First-principles data

harmonic transition-state theory on rev-vdW-DF2 predicts that the reaction Rh(CH3)(CO)2* → Rh(CO)2* + CH3* on Rh(211) (remark: this method missed its lab check on barriers) has a log10 kf(200 °C) in s⁻¹ of 12.6, a log10 kf(300 °C) in s⁻¹ of 12.7, a log10 kf(400 °C) in s⁻¹ of 12.7 and a log10 of the reverse rate constant in s⁻¹ at 300 °C, per site at unit coverages of 10.1.
r²SCAN+rVV10 gives ZrO2:Ti (Pca2₁, Ti on 6.25% of cation sites) (biaxially strained (-3%) (111) film, single Zr30Ti2O64 SQS, coherent polarization reversal, O-crossing path through Pbcm (cation planes traversed)) (remark: this method missed its lab check; real films switch at far lower fields) an intrinsic coercive field from max. dE/dP along the path, forward switching of 11.0 MV/cm and an intrinsic coercive field from the maximum slope of the switching path, backward of 10.4 MV/cm.
HSE06 on r²SCAN geometries predicts that a Zn atom (bonded to 4 O; 3.71 Å from the defect) at interstitial H (charge -1; as a hydroxyl; nearest metals Zn at 2.2 Å, Zn at 2.4 Å, Zn at 2.4 Å, Zn at 2.4 Å and Zn at 2.4 Å) in amorphous In-Zn oxide (In:Zn = 1:3) (remark: such values missed their lab check; a learned potential made the glass; it may ionize in a larger cell; metals trap two of the electrons, and in HSE06 such forms are almost never as stable as charge +1) has a C_Q(⁶⁷Zn) of 14.0 MHz.
LAK ΔSCF on r²SCAN geometries predicts that an O atom (neighbours Zn at 1.93 Å (which has 4 O), Zn at 2.00 Å (4 O), Zn at 2.17 Å (4 O), In at 2.23 Å (4 O); 2.59 Å from the defect) at interstitial H (charge -1; as H on metal; nearest metals Zn at 1.6 Å, In at 1.9 Å, Zn at 2.7 Å, Zn at 2.8 Å and Zn at 2.8 Å) in amorphous In-Zn oxide (In:Zn = 1:2) (remark: not checked against measurements; a learned potential made the glass; the structure isn't a minimum in HSE06; usually not the lowest form at this charge; without the cell's charged background, about 0.2 eV higher per unit of positive charge) has an O 1s BE shift vs. mean O BE of the defect-free film of 0.22 eV.
transition-state theory on optB88-vdW//r²SCAN+rVV10 (no better than guessing on published processes) gives the initial uptake of bis(cyclopentadienyl)ruthenium after the inhibitor pyridine (100 Pa; a layer with a one-molecule gap in each cell wherever it stays) on bare TiN(100) versus amorphous SiO2 with 4.1 OH per nm² (precursor at 10 Pa) (remark: r2SCAN+rVV10 missed its lab check on sticking probabilities; first steps on ideal surfaces, not a film's selectivity; one patch of a glass that a learned potential made; the limits are for a further step that takes 1 s or no time; the slab has a lower form; this approach missed its lab check on selectivity; uptake on TiN(100) is rough) a lower-bound estimate of the decadic logarithm of the uptake-rate ratio of TiN(100) to SiO2 at 150 °C of -17.0, a lower-bound estimate of the decadic logarithm of the uptake-rate ratio of TiN(100) to SiO2 at 250 °C of -16.9, a lower-bound estimate of the decadic logarithm of the uptake-rate ratio of TiN(100) to SiO2 at 350 °C of -15.5, an upper limit of the base-10 logarithm of the uptake rate on TiN(100) relative to SiO2 at 150 °C of -6.6, an upper limit of the base-10 logarithm of the uptake rate on TiN(100) relative to SiO2 at 250 °C of -6.1 and an upper limit of the base-10 logarithm of the uptake rate on TiN(100) relative to SiO2 at 350 °C of -5.8.
RPBE//r²SCAN+rVV10 predicts that the reaction Cu(acac)* + H* (on O) → Cu vacancy holding 1 H + Cu(acac)(g) at a top Cu atom (originally bonded to 1 O) on bare Cu2O(111) (1.24 nm² cell) (remark: not checked against measurements; its electronic state is in doubt) has an E_des(etch product) of 0.91 eV.
HSE06-D3(BJ)//r²SCAN+rVV10 with a ωB97M-V cluster correction predicts that the reaction Si2H6(g) + Cl* → SiH3* + SiH3Cl(g) (exchange with a surface group; the two bonds swap partners) at a surface Si atom that is rebonded to a step on Si(001)-(2×1):Cl with rebonded SB steps (4.73 nm² surface cell) (remark: not checked against measurements) has a binding energy before reaction (negative if bound) of -0.38 eV.
HSE06 ΔSCF on r²SCAN geometries predicts that an O atom (neighbours Ga at 1.85 Å (which has 4 O), Ga at 1.85 Å (4 O), Zn at 1.89 Å (3 O); 2.84 Å from the defect) at an O vacancy (charge 0; the missing O was bonded to 2 Ga and 1 Zn; nearest metals Ga at 1.5 Å, Ga at 1.8 Å, Zn at 2.7 Å, Ga at 3.4 Å and Zn at 3.5 Å) in amorphous In-Ga-Zn-O (In:Ga:Zn = 1:3:2) (remark: not checked against measurements; a learned potential made the glass) has an O 1s BE shift vs. mean O BE of the defect-free film of 0.79 eV.
r2SCAN meta-GGA predicts that an In atom (neighbours O at 2.07, 2.11, 2.16, 2.16 and 2.21 Å; nearest metal Ga at 2.99 Å; 7.29 Å from the defect) at an O vacancy holding one H (charge 0; as H on metal; the missing O was bonded to 1 In, 1 Ga and 1 Zn; nearest metals Ga at 1.7 Å, Zn at 1.9 Å, Zn at 2.9 Å, In at 3.1 Å and In at 3.6 Å) in reduced-density amorphous InGaZnO4 (ρ = 5.24 g cm⁻³) (remark: not checked against measurements; a learned potential made the glass; it may ionize in a larger cell; this method's Ga and In couplings were 30 to 70% too small in two measured radicals; the isotropic part lacks core polarization) has an A_iso(¹¹⁵In) of 153 MHz, a weakest principal hyperfine coupling to the indium-115 nucleus of 152 MHz, a ¹¹⁵In hyperfine interaction along the principal axis of second-strongest coupling of 153 MHz and a largest-magnitude principal value of the ¹¹⁵In hyperfine tensor of 154 MHz.
r²SCAN-D4//ωB97X-D3(BJ) predicts that gaseous B(NHMe)3 (name: tris(methylamino)borane) (remark: not checked against measurements) has an IE_ad of 7.57 eV.
r2SCAN meta-GGA predicts that substitutional Os on the Ag site at the maximum of the generalized stacking fault energy (GSFE) curve for 1/6[11-2] slip on the (111) plane in Ag (metallic silver) (Fm-3m, cubic) has a net atomic charge of Os from Bader analysis, site nearest the fault plane of -0.20 e, a dNN(Os), site closest to fault plane of 2.796 Å, a Bader charge of Os far from the fault of -0.21 e, a dNN(Os) far from the fault of 2.86 Å and a ΔV_rel at a site remote from the fault plane of -4.3 Å³.
ωB97M-V//PBE0-D3(BJ) predicts that gaseous VCl has an electronic ground-state spin multiplicity of 5.
DD-PBE0 predicts that H_i in a-In-Ga-Zn-O (In:Ga:Zn = 1:3:6) (EF at the CBM, referenced to ½H2) (remark: a learned potential made the glass; not checked against measurements) has a σ(E_f) over sites, q = +1 of 0.23 eV and a site-to-site spread (1σ) in the formation energy of the -1 state with only the hydride counted for the -1 state of 0.34 eV.
r²SCAN+rVV10 predicts that a surface O atom (bonded to H and Hf, and to Zr of the adsorbate; 0.1 Å above the adsorbate-free surface's top heavy atom) beside the adsorbed product of the step O-H* + ZrCl4 → O-ZrCl3* + HCl on OH-terminated m-HfO2(-111) (terminal OH: 2.3 nm⁻², bridging OH: 2.3 nm⁻²) (areal coverage of 0.76 per square nanometer) (remark: the product may have lower forms) has an O–H bond length of 0.96 Å, an O–Hf bond length of 2.15 Å and an O–Zr bond length to the adsorbate of 2.07 Å.
optB88-vdW//rev-vdW-DF2 predicts that cyclo-C(CH3)CH2CH2CH2CH2 adsorbed on Ir(211) (remark: the same calculation in rev-vdW-DF2 missed its lab check) has an E_form using CH4 gas and H2 gas as references of 3.24 eV.
r²SCAN+rVV10 predicts that Al0.75Sc0.25N (wurtzite), In content 8.33% of cation sites (zero stress, one Al32Sc12In4N48 special quasirandom structure (SQS)) has an effective coordination number of aluminum of 4.0, an average bond distance of Al to its bonded neighbors of 1.906 Å, an effective coordination number of indium of 4.0, an average bond distance of In to its bonded neighbors of 2.122 Å, an effective coordination number of scandium of 4.0 and an average bond distance of Sc to its bonded neighbors of 2.078 Å.
HSE06 on r²SCAN geometries gives an In atom (bonded to 5 O; 3.79 Å from the defect) at an O vacancy holding one H (charge +1; as H on metal; the missing O was bonded to 2 In and 2 Ga; nearest metals Ga at 1.8 Å, Ga at 2.1 Å, In at 2.5 Å, In at 2.5 Å and Zn at 3.2 Å) in amorphous In-Ga-Zn oxide (In:Ga:Zn = 4:2:3) (remark: such values missed their lab check, which had only other elements; a learned potential made the glass) a C_Q(¹¹⁵In) of -161 MHz.
scalar-relativistic r²SCAN gives an isolated pair of neutral Hg and Tl atoms (lowest electronic state found, spin-unrestricted) a spin-squared expectation value ⟨S²⟩ at 2.8 Å of 0.75.
PBE0-D3(BJ)/SMD//B3LYP-D4 with no outer waters and a literature proton hydration energy predicts that the aqueous half-reaction [Fe(C6H5N3)(H2O)5]³⁺ + e⁻ ⇌ [Fe(C6H5N3)(H2O)5]²⁺ (ligand, in any protonation state: benzotriazole) (remark: the same calculation in ωB97M-V/SMD missed its lab check; the method's mean absolute error on like measurements is 0.38 V) has a standard reduction potential on the SHE scale of 1.63 V.
r²SCAN-D4//ωB97X-D3(BJ) gives the gas-phase dissociative electron attachment e⁻ + Si2Me6 → SiMe2(SiMe3) + CH3⁻ (remark: not checked against measurements) a thermochemical reaction threshold ΔE(0 K) of 3.55 eV.
CCSD(T)//ωB97X-D3(BJ) gives e + CFBrI → F + CBrI+ + 2e (dissociative ionization, gas phase) (remark: not checked against measurements) a thermochemical reaction threshold ΔE(0 K) of 12.63 eV.
HSE06 hybrid DFT gives O on C's site in C (Fd-3m) (in its lowest form at each charge) (remark: the spin is unsure) an E(-1/0) - E_VBM of 4.12 eV, a pressure derivative of the (0/-1) level position above the valence-band maximum of 4 meV/GPa and a linear pressure coefficient of E_CBM − ε(0/-1) of 2 meV/GPa. Measurements on C60 (Fm-3m) find a defect level below the conduction band of 0.3 eV (film, for O, acceptor-like recombination centre).
transition-state theory on PBE0-D3(BJ) predicts that the gas-phase reaction Zr(NEt2)(OMe)3 → ZrH(OMe)3 + EtN=CHMe (remark: not checked against measurements; the saddle lies below the separated products) has a common logarithm of the unimolecular rate coefficient in the high-pressure limit (s⁻¹), 200 °C of -5.4, a common logarithm of the unimolecular rate coefficient in the high-pressure limit (s⁻¹), 300 °C of -2.2 and a common logarithm of the unimolecular rate coefficient in the high-pressure limit (s⁻¹), 400 °C of 0.1.
vdW-DF2 predicts that HexSH adsorbed on bare RuO2(110) (coverage 0.85 per nm², reacted: split into C6H13S (on Ru) and H (on O), 1 S-H bond opened) (remark: the same calculation in r2SCAN+rVV10 missed its lab check; other products may be lower) has a ΔE_ads, reactive, from the gas phase (exothermic < 0) of -2.39 eV.